First-principles data

PET-OMAD-S (machine-learned potential) predicts that Mg2CdZnSe4 [P3m1, No. 156] has an elastic stiffness constant C44 of 12.03 GPa, a Hill-averaged Poisson ratio of 0.365, a longitudinal acoustic velocity (polycrystalline average) of 3.971 km s⁻¹, a polycrystalline shear wave velocity of 1.829 km s⁻¹ and a Debye temperature (elastic) of 207.9 K.
MACE-MPA-0 (machine-learned potential) predicts that Ta2Mo2CN [P-3m1, No. 164] has an elastic stiffness constant C44 of 38.67 GPa, a Hill-averaged Poisson ratio of 0.384, a longitudinal acoustic velocity (polycrystalline average) of 5.525 km s⁻¹, a polycrystalline shear wave velocity of 2.400 km s⁻¹ and a Debye temperature (elastic) of 342.3 K.
SevenNet-l3i5 (machine-learned potential) predicts that Mn3Sb2 [R-3m] has an elastic stiffness constant C44 of 63.16 GPa, a Hill-averaged Poisson ratio of 0.248, a longitudinal acoustic velocity (polycrystalline average) of 4.506 km s⁻¹, a polycrystalline shear wave velocity of 2.607 km s⁻¹ and a Debye temperature (elastic) of 346.1 K.
SevenNet-l3i5 (machine-learned potential) gives LaZnSi [P6_3/mmc, No. 194] an elastic stiffness constant C44 of 31.32 GPa, a Hill-averaged Poisson ratio of 0.313, a longitudinal acoustic velocity (polycrystalline average) of 4.418 km s⁻¹, a polycrystalline shear wave velocity of 2.307 km s⁻¹ and a Debye temperature (elastic) of 271.5 K.
GAM predicts that In2AsSb [I-42d] has an elastic stiffness constant C44 of 27.72 GPa, a Hill-averaged Poisson ratio of 0.240, a theoretical Vickers hardness (Hv, empirical model) of 3.261 GPa, a longitudinal acoustic velocity (polycrystalline average) of 3.515 km s⁻¹, a polycrystalline shear wave velocity of 2.055 km s⁻¹ and a Debye temperature (elastic) of 208.2 K.
MEAM (force field) gives Mg2Y3 [P4/mmm, No. 123] an elastic stiffness constant C44 of 29.59 GPa, a Hill-averaged Poisson ratio of 0.294, a longitudinal acoustic velocity (polycrystalline average) of 4.411 km s⁻¹, a polycrystalline shear wave velocity of 2.380 km s⁻¹ and a Debye temperature (elastic) of 260.8 K.
GGA-PBEsol predicts that Hf2TaIr [P4/mmm, No. 123] has an elastic stiffness constant C44 of 104.8 GPa.
PET-OMat-S (machine-learned potential) gives Ni3AgAl2 [P4/mmm] an elastic stiffness constant C44 of 91.25 GPa, a Hill-averaged Poisson ratio of 0.341, a longitudinal acoustic velocity (polycrystalline average) of 5.361 km s⁻¹, a polycrystalline shear wave velocity of 2.633 km s⁻¹ and a Debye temperature (elastic) of 377.1 K.
PET-OMAD-S (machine-learned potential) gives Hf2Al [P6_3/mmc, No. 194] an elastic stiffness constant C44 of 56.26 GPa, a maximum phonon frequency at Γ (simulation cell) of 306.1 1/cm, a Hill-averaged Poisson ratio of 0.269, a longitudinal acoustic velocity (polycrystalline average) of 4.151 km s⁻¹, a polycrystalline shear wave velocity of 2.333 km s⁻¹ and a Debye temperature (elastic) of 287.7 K.
PET-OMat-S (machine-learned potential) gives V3CoNi2 [P4/mmm, No. 123] an elastic stiffness constant C44 of 119.4 GPa, a Hill-averaged Poisson ratio of 0.322, a longitudinal acoustic velocity (polycrystalline average) of 6.308 km s⁻¹, a polycrystalline shear wave velocity of 3.233 km s⁻¹ and a Debye temperature (elastic) of 473.6 K.
MACE-MPA-0 (machine-learned potential) predicts that Nb2MnSi2 [P4/mbm, No. 127] (remark: not the ground state) has an elastic stiffness constant C44 of 156.3 GPa, a Hill-averaged Poisson ratio of 0.240, a longitudinal acoustic velocity (polycrystalline average) of 6.163 km s⁻¹, a polycrystalline shear wave velocity of 3.603 km s⁻¹ and a Debye temperature (elastic) of 485.4 K.
PET-OMAD-S (machine-learned potential) predicts that Y2SnS [I4_1/amd, No. 141] has an elastic stiffness constant C44 of 13.72 GPa, a maximum phonon frequency at Γ (simulation cell) of 278.5 1/cm, a Hill-averaged Poisson ratio of 0.296, a longitudinal acoustic velocity (polycrystalline average) of 4.515 km s⁻¹, a polycrystalline shear wave velocity of 2.432 km s⁻¹ and a Debye temperature (elastic) of 276.8 K.
EAM (force field) predicts that Ti2WNi [P4/mmm] has an elastic stiffness constant C44 of 97.13 GPa, a Hill-averaged Poisson ratio of 0.324, a longitudinal acoustic velocity (polycrystalline average) of 5.259 km s⁻¹, a polycrystalline shear wave velocity of 2.683 km s⁻¹ and a Debye temperature (elastic) of 358.3 K.
PET-OMat-S (machine-learned potential) predicts that V2AlN [R-3m, No. 166] has an elastic stiffness constant C44 of 33.41 GPa and a Hill-averaged Poisson ratio of 0.328.
GGA-PBEsol gives PuS [Fm-3m] an elastic stiffness constant C44 of 26.78 GPa, a largest on-site spin moment of 4.798 μ_B, a Hill-averaged Poisson ratio of 0.259, a longitudinal acoustic velocity (polycrystalline average) of 3.777 km s⁻¹, a polycrystalline shear wave velocity of 2.154 km s⁻¹ and a Debye temperature (elastic) of 259.0 K.
PET-OMat-S (machine-learned potential) predicts that CuGaGe3 [P3121] has an elastic stiffness constant C44 of 20.83 GPa, a maximum phonon frequency at Γ (simulation cell) of 204.9 1/cm, a ΔH_mix relative to CuGe4 (P3121) and CuGa4 (P3121) of -6.753 meV atom⁻¹, a Hill-averaged Poisson ratio of 0.337, a longitudinal acoustic velocity (polycrystalline average) of 3.703 km s⁻¹ and a polycrystalline shear wave velocity of 1.838 km s⁻¹.
PET-OMat-S (machine-learned potential) gives La2Ni2Sn [P4/mbm, No. 127] an elastic stiffness constant C44 of 27.56 GPa, a Hill-averaged Poisson ratio of 0.359, a longitudinal acoustic velocity (polycrystalline average) of 3.539 km s⁻¹, a polycrystalline shear wave velocity of 1.658 km s⁻¹ and a Debye temperature (elastic) of 196.7 K.
MACE-MPA-0 (machine-learned potential) gives Pd8Ga6SnGe [R3, No. 146] an elastic stiffness constant C44 of 43.91 GPa, a maximum phonon frequency at Γ (simulation cell) of 197.9 1/cm, a ΔH_mix relative to Pd4Ga3Ge (R3) and Pd4Ga3Sn (R3) of 0.597 meV atom⁻¹, a Hill-averaged Poisson ratio of 0.324, a longitudinal acoustic velocity (polycrystalline average) of 4.156 km s⁻¹ and a polycrystalline shear wave velocity of 2.121 km s⁻¹.
PET-OMat-S (machine-learned potential) predicts that NiAuIn4 [P4/mmm, No. 123] has an elastic stiffness constant C44 of 28.67 GPa, a Hill-averaged Poisson ratio of 0.305, a longitudinal acoustic velocity (polycrystalline average) of 3.286 km s⁻¹, a polycrystalline shear wave velocity of 1.740 km s⁻¹ and a Debye temperature (elastic) of 205.6 K.
PET-MAD-S 1.6 (machine-learned potential) gives Li2AcBS4 [I-42m] an elastic stiffness constant C44 of 34.28 GPa, a Hill-averaged Poisson ratio of 0.260, a longitudinal acoustic velocity (polycrystalline average) of 5.204 km s⁻¹, a polycrystalline shear wave velocity of 2.964 km s⁻¹ and a Debye temperature (elastic) of 367.7 K.
GGA-PBEsol predicts that ZnHfN2 [R-3m, No. 166] has an elastic stiffness constant C44 of -4.26 GPa.
MACE-MPA-0 (machine-learned potential) gives SrCoNiP2 [I-4m2, No. 119] an elastic stiffness constant C44 of 29.66 GPa, a Hill-averaged Poisson ratio of 0.302, a longitudinal acoustic velocity (polycrystalline average) of 4.663 km s⁻¹, a polycrystalline shear wave velocity of 2.485 km s⁻¹ and a Debye temperature (elastic) of 321.8 K.
PET-OMAD-S (machine-learned potential) gives La2Ag2SiSn [P3m1, No. 156] an elastic stiffness constant C44 of 43.60 GPa, a Hill-averaged Poisson ratio of 0.295, a longitudinal acoustic velocity (polycrystalline average) of 4.011 km s⁻¹, a polycrystalline shear wave velocity of 2.161 km s⁻¹ and a Debye temperature (elastic) of 249.7 K.
PET-MAD-S 1.6 (machine-learned potential) gives SrCaAg2 [P4/mmm, No. 123] an elastic stiffness constant C44 of 16.86 GPa, a Hill-averaged Poisson ratio of 0.320, a longitudinal acoustic velocity (polycrystalline average) of 3.356 km s⁻¹, a polycrystalline shear wave velocity of 1.728 km s⁻¹ and a Debye temperature (elastic) of 191.8 K.